| formula | symmetry | theory | number of 5d electrons per platinum atom in filled states | EF-referenced center of mass of the occupied Pt 5d partial DOS [eV] | number of 4s electrons per gallium atom in filled states | EF-referenced center of mass of the occupied Ga 4s partial DOS [eV] | number of 4p electrons per gallium atom in filled states | EF-referenced center of mass of the occupied Ga 4p partial DOS [eV] |
|---|---|---|---|---|---|---|---|---|
| Pt8Ga2Si | C2/m, no. 12 | r²SCAN | 9.0 | -3.38 | 1.2 | -7.66 | 2.3 | -4.62 |